Calculated properties

| formula | space group | method | remark | result |
|---|---|---|---|---|
| ZrTiCo2Sb2 | Pm, #6 | r2SCAN meta-GGA | - | number of 5s electrons per antimony atom in filled states 1.5; occupied Sb 5s band centre relative to the VBM -9.88 eV; number of 5p electrons per antimony atom in filled states 3.7; occupied Sb 5p band centre relative to the VBM -3.37 eV |
| Ba2SrMg2In2 | R-3m, #166 | r2SCAN meta-GGA | - | shear modulus μ 15.6 GPa; Young's modulus of elasticity 35.1 GPa; Poisson ratio 0.12; crystal density 4.32 g/cm3; inverse volume compressibility 11.6 GPa; universal elastic anisotropy index 2.4 |
| Li2BaI4 | I-42d, #122 | r²SCAN+rVV10 | - | mean atoms-in-molecules (AIM) basin volume for Li 4.3 Å3; mean atoms-in-molecules (AIM) basin volume for Ba 28.6 Å3; mean atoms-in-molecules (AIM) basin volume for I 55.4 Å3 |
| FeI2 | C2/m | r²SCAN+U+rVV10 | - | mean Fe spin magnetic moment including the spin polarization it induces 4 μ_B |
| Zr4Al2S | C2/m, #12 | r2SCAN meta-GGA | - | mean atoms-in-molecules (AIM) basin volume for Zr 18.1 Å3; mean atoms-in-molecules (AIM) basin volume for Al 23.8 Å3; mean atoms-in-molecules (AIM) basin volume for S 20.4 Å3 |
| AgAl2O2(PO4) | C2/c | r2SCAN meta-GGA | - | number of 2p electrons per oxygen atom in filled states 5.1; occupied O 2p band centre relative to the VBM -3.58 eV |
| Pd8Ga2Al | Immm | r2SCAN meta-GGA | - | number of 4d electrons per palladium atom in filled states 9.3; occupied Pd 4d band centre relative to EF -2.82 eV; number of 4s electrons per gallium atom in filled states 1.2; occupied Ga 4s band centre relative to EF -7.00 eV; number of 4p electrons per gallium atom in filled states 2.0; occupied Ga 4p band centre relative to EF -3.66 eV |
| Ba2Ga3Bi2 | C2/m, #12 | r²SCAN+rVV10 | - | volume-specific absorption cross-section σ_abs/V of a small sphere in H₂O (400–700 nm) 13 μm²/μm³; volume-specific absorption cross-section σ_abs/V of a small sphere in H₂O (700–1350 nm) 4.7 μm²/μm³ |
| LaPd7Cu5 | Imm2, #44 | r2SCAN meta-GGA | - | shortest Cu–Cu distance 2.49 angstrom; Pd–Cu nearest-neighbor distance 2.54 angstrom; La–Pd nearest-neighbor distance 3.02 angstrom |
| SrMg4Ge2 | P42/mnm, #136 | r2SCAN meta-GGA | - | mean Bader charge on strontium atoms 1.36 e; mean Bader charge on germanium atoms -2.97 e |
| Ca2Pt2Ag | Immm | r2SCAN meta-GGA | - | reflectance at a wavelength of 450 nm 42 %; reflectance at a wavelength of 550 nm 46 %; reflectance at a wavelength of 633 nm 47 %; reflectance at a wavelength of 650 nm 46 % |
| CrRuIr6 | P4/mmm, #123 | r2SCAN meta-GGA | - | volume 14 A^3/atom |
| Pd4AgGa | Cmmm | r2SCAN meta-GGA | - | mean Bader charge on palladium atoms -0.18 e; mean Bader charge on silver atoms 0.08 e; mean Bader charge on gallium atoms 0.66 e |
| Sr3AlN3 | P21/c, #14 | r2SCAN meta-GGA | - | shear modulus μ 40.8 GPa; Young's modulus of elasticity 106 GPa; Poisson ratio 0.30; crystal density 4.63 g/cm3; inverse volume compressibility 85.4 GPa; universal elastic anisotropy index 0.53 |
| Ba5Au4Zn | P4/mmm, #123 | r2SCAN meta-GGA | - | reflectance at a wavelength of 450 nm 37 %; reflectance at a wavelength of 550 nm 40 %; reflectance at a wavelength of 633 nm 48 %; reflectance at a wavelength of 650 nm 50 % |
| RbAgRuCl6 | C2 | r²SCAN+rVV10 | - | energy above the hull (EAH) 56 meV atom⁻¹; E_coh 3.17 eV/atom; crystal density 3.42 g/cm3 |
| Na5TeO6 | C2/m, #12 | r2SCAN meta-GGA | - | Fermi-level density of states 0.55 per eV per atom |
| RbMg4Sb2As | P4/mmm, #123 | r²SCAN+rVV10 | - | electron effective mass in the ab plane 0.38 mₑ; electron effective mass along [001] 0.22 mₑ |
| Ce2PuN2Te2 | C2/m | r2SCAN meta-GGA | - | Vzz at the N nucleus 0.59 ×10²¹ V/m²; EFG asymmetry (N) 0.88; magnitude of e²qQ/h at the N site 0.293 MHz; N NQR frequency ν_NQR (highest line) 0.284 MHz; Vzz at the Te nucleus 3.57 ×10²¹ V/m²; EFG asymmetry (Te) 0.18 |
| WPt12Al3 | P4/mmm | r2SCAN meta-GGA | - | Vzz at the W nucleus 4.91 ×10²¹ V/m²; EFG asymmetry (W) 0.00 |
| Li2AgVCl6 | R3, #146 | r²SCAN+U | - | V–Cl nearest-neighbor distance 2.40 angstrom; Li–Cl nearest-neighbor distance 2.49 angstrom; Ag–Cl nearest-neighbor distance 2.63 angstrom |
| Ba4Zn2Ga3 | C2/m, #12 | r2SCAN meta-GGA | metallic, and in good metals electrons carry most of the heat | bulk-to-shear modulus ratio 1.71; vl 2.88 km s⁻¹; transverse acoustic velocity 1.65 km s⁻¹; Debye velocity 1.84 km s⁻¹; Debye temperature θD 173 K; minimum lattice contribution to the thermal conductivity 0.35 W/(m·K) |
| Ca2ScPuN4 | P2/m, #10 | r²SCAN shifted to the HSE06 gap | - | long-wavelength refractive index 2.73; ε∞ 7.46; index of refraction at 589 nm 3.14; long-wavelength refractive-index anisotropy 0.450; birefringence at a wavelength of 589 nm 0.714; direct absorption edge (α = 1 μm⁻¹) 1.89 eV |
| K4Tc2OCl10 | I4/mmm | r²SCAN+rVV10 shifted to the HSE06 gap | - | direct absorption edge (α = 1 μm⁻¹) 3.45 eV; calculated E_onset − Eg 0.48 eV; direct absorption edge (α = 10 μm⁻¹) 3.50 eV; direct absorption coefficient at 589 nm 0.00 per μm; ideal solar cell efficiency η (thickness L = 0.5 μm, direct absorption) 1.5 % |
| Na2Ag2NpSe4 | C2/m, #12 | r2SCAN meta-GGA | - | Ag–Se nearest-neighbor distance 2.61 angstrom; Np–Se nearest-neighbor distance 2.85 angstrom; Na–Se nearest-neighbor distance 3.00 angstrom |
| AuBi2 | Fm-3m | r²SCAN+rVV10 | - | Au–Bi nearest-neighbor distance 3.03 angstrom |
| CaMg5Se6 | C2/m, #12 | r2SCAN meta-GGA | - | m*_DOS (electrons) 0.61 mₑ; CB effective density of states at 300 K 1.2e+19 cm^-3; splitting between the lowest and second-lowest conduction bands 0.81 eV; mh* 0.94 mₑ; mh* (DOS) 1.8 mₑ; NV (300 K) 6e+19 cm^-3 |
| C11H15NO2 | P21, #4 | r²SCAN+rVV10 | - | electron band mass 3.90 mₑ |
| ordered NaI0.8Br0.2 | I4/mmm, #139 | r²SCAN+rVV10 | - | Na–Br nearest-neighbor distance 2.97 angstrom; Na–I nearest-neighbor distance 3.09 angstrom |
| Pd3ZnSb | P21/m | r2SCAN meta-GGA | - | number of 4d electrons per palladium atom in filled states 9.4; occupied Pd 4d band centre relative to EF -3.16 eV; number of 3d electrons per zinc atom in filled states 10; occupied Zn 3d band centre relative to EF -7.57 eV; number of 5s electrons per antimony atom in filled states 1.6; occupied Sb 5s band centre relative to EF -10.16 eV |
| Pr2Ni3Ge5 | Ibam | r2SCAN meta-GGA | - | mean Bader charge on praseodymium atoms 1.52 e; mean Bader charge on nickel atoms -0.41 e; mean Bader charge on germanium atoms -0.36 e |
| Tl2CaP2O6 | R-3m, #166 | HSE06 hybrid DFT | - | calculated smallest direct band-gap energy Eg,dir 5.06 eV; calculated band-gap energy (incl. SOC) 4.44 eV; calculated Eg^dir (with SOC) 4.68 eV |